DFT-r2SCAN gives an added hydrogen atom in amorphous Mo2C (top of the lowest-barrier long-range migration path in one cell, molybdenum neighbors at 1.75, 1.80 and 1.81 Å) (remark: a learned potential made the glass) an imaginary vibrational frequency of H in the fixed host (lowest of three modes) of 655 cm⁻¹, a vibrational frequency of H in the fixed host (middle of three modes) of 1707 cm⁻¹ and a vibrational frequency of H in the fixed host (highest of three modes) of 1882 cm⁻¹.
DFT-r2SCAN predicts that an extra H atom in amorphous MoN (in one cell, at the highest saddle of the easiest endless path, with nearby atoms N 1.39, Mo 1.91, Mo 1.91 Å away) (remark: a learned potential made the glass) has an imaginary vibrational frequency of H in the fixed host (lowest of three modes) of 989 cm⁻¹, a vibrational frequency of H in the fixed host (middle of three modes) of 840 cm⁻¹ and a vibrational frequency of H in the fixed host (highest of three modes) of 1327 cm⁻¹.
DFT-r2SCAN predicts that an added hydrogen atom in amorphous Ti42Si8N50 (in one cell, at the highest saddle of the easiest endless path, with nearby atoms N 1.24, Ti 1.89, Ti 1.91, Ti 1.95 Å away) (remark: a learned potential made the glass) has an imaginary vibrational frequency of H in the fixed host (lowest of three modes) of 826 cm⁻¹, a vibrational frequency of H in the fixed host (middle of three modes) of 1174 cm⁻¹ and a vibrational frequency of H in the fixed host (highest of three modes) of 1466 cm⁻¹.
DFT-r2SCAN predicts that an added hydrogen atom in amorphous TaN (in one cell, at the highest saddle of the easiest endless path, with nearby atoms Ta 1.73, Ta 1.80, N 1.88 Å away) (remark: a learned potential made the glass) has an imaginary vibrational frequency of H in the fixed host (lowest of three modes) of 499 cm⁻¹, a vibrational frequency of H in the fixed host (middle of three modes) of 1157 cm⁻¹ and a vibrational frequency of H in the fixed host (highest of three modes) of 2274 cm⁻¹.
DFT-r2SCAN predicts that an added hydrogen atom in amorphous Ta50N32O18 (in one cell, at the highest saddle of the easiest endless path, with nearby atoms Ta 1.83, Ta 1.84, Ta 1.89, O 2.10 Å away) (remark: a learned potential made the glass) has an imaginary vibrational frequency of H in the fixed host (lowest of three modes) of 586 cm⁻¹, a vibrational frequency of H in the fixed host (middle of three modes) of 1603 cm⁻¹ and a vibrational frequency of H in the fixed host (highest of three modes) of 1978 cm⁻¹.
DFT-r2SCAN predicts that an added hydrogen atom in amorphous Ti37Al27C36 (in one cell, at the highest saddle of the easiest endless path, with nearby atoms Al 1.78, Ti 1.89, Ti 2.19 Å away) (remark: a learned potential made the glass) has an imaginary vibrational frequency of H in the fixed host (lowest of three modes) of 331 cm⁻¹, a vibrational frequency of H in the fixed host (middle of three modes) of 878 cm⁻¹ and a vibrational frequency of H in the fixed host (highest of three modes) of 1389 cm⁻¹.